Calculated properties

We ran AM05 on W substituting for Zr in ZrNbSi2As2 (P4mm) (1 in 4) and found that its mean density of states in a window of roughly ±0.4 eV centred on EF is 0.275 states/eV per atom. We ran GGA-PBEsol on a neutral missing gallium atom (5-fold site) in Ba2Zn4Ga3Ge (C222) (30-atom host supercell) and found that its mean density of states in a window of roughly ±0.4 eV centred on EF is 0.460 states/eV per atom. When lead at the molybdenum position (site 1 of 4) in TaMo3 (P4/mmm) (1 out of 24) is calculated with GGA-PBEsol, the mean density of states in a window of roughly ±0.4 eV centred on EF is 0.576 states/eV per atom. When palladium(II) bromide (P4_2/mnm) is calculated with HSE06, the mean density of states in a window of roughly ±0.4 eV centred on EF is 0.330 states/eV per atom. We ran HSE12s on a neutral missing indium atom in Nb4InGaC2 (P-6m2) (32-atom host supercell) and found that its mean density of states in a window of roughly ±0.4 eV centred on EF is 0.376 states/eV per atom. When a neutral missing chromium atom (next to 2 Co, 4 Cr and 6 Hf) in HfCrCo (Amm2) (36-atom host supercell) is calculated with GGA-PBEsol, the mean density of states in a window of roughly ±0.4 eV centred on EF is 1.164 states/eV per atom. We ran LAK on Pd3Cd (Pm-3m) and found that its mean density of states in a window of roughly ±0.4 eV centred on EF is 0.778 states/eV per atom. When cobalt at the palladium position in PdZn7 (Fm-3m) (1 out of 4) is calculated with optB88-vdW (remark: doubtful), the mean density of states in a window of roughly ±0.4 eV centred on EF is 0.269 states/eV per atom. When titanium at the molybdenum position (site 3 of 4) in W2Mo7Pt3 (Pm) (1 out of 14) is calculated with GGA-PBEsol, the mean density of states in a window of roughly ±0.4 eV centred on EF is 0.870 states/eV per atom. We ran SG4 on a neutral missing barium atom in BaZn3Ga4 (P4/mmm) (32-atom host supercell) and found that its mean density of states in a window of roughly ±0.4 eV centred on EF is 0.414 states/eV per atom. When TiPd2 (I4/mmm) is calculated with SOGGA, the mean density of states in a window of roughly ±0.4 eV centred on EF is 0.644 states/eV per atom. When ScZrPd6 (P4/mmm) is calculated with mTASK (remark: doubtful: the average over energy may be far from the value at the Fermi level itself, and can even change the other way), the mean density of states in a window of roughly ±0.4 eV centred on EF is 0.234 states/eV per atom. We ran AM05 on a neutral missing oxygen atom in SrMnAsO6 (P312) (27-atom host supercell) and found that its mean density of states in a window of roughly ±0.4 eV centred on EF is 0.119 states/eV per atom, its spin polarization P close to the Fermi level is 85.23 %, its total spin magnetic moment of the cell is 7.99 μB and its maximum local spin moment is 2.546 μB. We ran HSE06 on neutral interstitial carbon in Y4PdS2 (Cmcm) (28-atom host supercell) and found that its mean density of states in a window of roughly ±0.4 eV centred on EF is 0.462 states/eV per atom. We ran BEEF-vdW on Ba3Ni2O6 (I4/mmm) and found that its mean density of states in a window of roughly ±0.4 eV centred on EF is 0.593 states/eV per atom, its spin polarization P close to the Fermi level is 11.13 % and its maximum local spin moment is 0.675 μB. When a neutral missing silver atom (site 3 of 3) in Ag6Zn6Sn (C2/m) (26-atom host supercell) is calculated with HISS, the mean density of states in a window of roughly ±0.4 eV centred on EF is 0.219 states/eV per atom.